r2SCAN gives the (201) surface of Ho2Pd2In [P4/mbm] (ending in Pd over Ho) a surface energy of 1.16 J/m2.
r2SCAN+rVV10 gives Ag₂In₂Te₃S(001) surface [C2] (a half-occupied layer of Te termination above Ag) a surface energy of 0.51 J/m2.
r2SCAN with HSE06 band edges gives a H vacancy (VH) in Li₂PtH₆ [Fm3̄m] a zero phonon line (hole capture at charge 0) of 2.48 eV, a relaxation energy (hole capture at charge 0) of 1.31 eV, a mean phonon energy (hole capture at charge 0) of 82 meV, a lower bound on the Huang Rhys factor (hole capture at charge 0) of 16.1, a classical barrier to nonradiative capture (hole capture at charge 0) of 0.26 eV and an emission peak if radiative (hole capture at charge 0) of 1.17 eV.
r2SCAN predicts that the (100) surface of epsilon-Ti2N [P42/mnm] (ending in Ti over N) has a work function of 3.44 eV.